* monoclinic Ga2O3, S-on-O substitution, 3-coordinated O site (2 octahedral Ga neighbours), q = +2, off-center S, phonon–free-carrier scattering excluded, N_defect = 1×10²⁰ cm⁻³: PBEsol (partly with r2SCAN force constants) + T-matrix and Boltzmann transport (remark: the same calculation in r2SCAN missed its lab check on dopants that give free carriers; the defect's scattering is probably a little low) mean phonon-defect scattering rate (1.5 THz) 5.6 ns⁻¹, mean phonon-defect scattering rate (2 THz) 25 ns⁻¹, mean phonon-defect scattering rate (3 THz) 90 ns⁻¹, mean phonon-defect scattering rate (4 THz) 110 ns⁻¹, mean phonon-defect scattering rate (6 THz) 130 ns⁻¹
* a-InGaO (In:Ga = 2:1), O atom (bonded to 2 In and 1 Ga; 2.74 Å from the defect) at an O vacancy with one H 4.4 Å away (charge +1; as H on metal; the missing O was bonded to 1 In and 2 Ga; the metals nearest to the vacant site are Ga at 2.1 Å, Ga at 2.5 Å, In at 2.7 Å, In at 3.1 Å and Ga at 3.2 Å): r2SCAN meta-GGA (remark: not checked against measurements; a learned potential made the glass; without the cell's charged background, about 0.2 eV higher per unit of positive charge; with the core hole its sign may differ) initial-state O 1s binding-energy shift (relative to its element's mean in the defect-free film) 0.46 eV, initial-state O 1s binding-energy shift (relative to the same atom without the defect) 0.15 eV
* C1 Hf1 (Fm-3m, no. 225), sheared along [110] on (001), cell otherwise free to relax: DFT (PBEsol) (remark: the same calculation in r2SCAN missed its lab check) ideal shear strength (first peak of the true stress) 30.7 GPa
* the reaction SiIOCH(CH3)2* → SiOCH(CH3)2* + I* on Si/Ti-terminated Ti5Si3(0001): RPBE//rev-vdW-DF2 (remark: not checked against measurements; the program warned about an electronic state) reaction energy (each species adsorbed separately) -0.73 eV
* Co atom inserted into amorphous SnO2, charge state +2, averaged over cells: DD-PBE0 on r2SCAN geometries (remark: not checked against measurements; a learned potential made the glass; a lower path may be missing) barrier to migrate 10 Å from its lowest site 2.84 eV
* a-In–Ga–Zn–O with cation ratio In:Ga:Zn = 2:3:1, In atom (bonded to 6 O at 2.07 to 2.40 Å), melt-quench model no. 3, without defects: LAK on r2SCAN geometries (remark: such values missed their lab check, which had only other elements; a learned potential made the glass) quadrupole coupling C_Q of ¹¹⁵In -253 MHz
* a bilayer of GaSe-type GaInS2 (S-Ga-In-S from the bottom) on GaSe in AbbA BaaB stacking, sites lettered from the bottom, anions in capitals, strained to a common lattice: rev-vdW-DF2 (remark: not checked against measurements) electrostatic potential step (vacuum above minus below) -351.5 mV, interlayer shear mode of rigid layers 13.3 cm-1, interlayer breathing mode of rigid layers 26.8 cm-1
* Al1 N1, N-site vacancy neighboring a Si-on-Al substitution, charge +1, spin 1/2, about Cs symmetry, nucleus: Al with 3 N at 1.87 to 1.89 Å, 3.2 Å from the atom with the most spin: DD-PBE0 on HSE06 geometries quadrupole coupling eQVzz/h of ²⁷Al 14.3 MHz, net spin on the atom (in its Voronoi cell) 0.094 electrons